Calculated properties

| Crystal | Space group | Theory | Maximum local spin moment [μB] |
|---|---|---|---|
| Li2MnPtO4 | P2/c | DFT (r2SCAN) | 4.500 |
| ZnCo2O4 (zinc cobaltite) | Fd-3m | PBE+U | 0.000 |